| Formula | Space group | System | Functional | Calculated direct band gap [eV] |
|---|---|---|---|---|
| WMo3Se2Te6 | No. 156 | under biaxial strain of -1.2% in the (0001) plane | r2SCAN+rVV10 | 0.502 |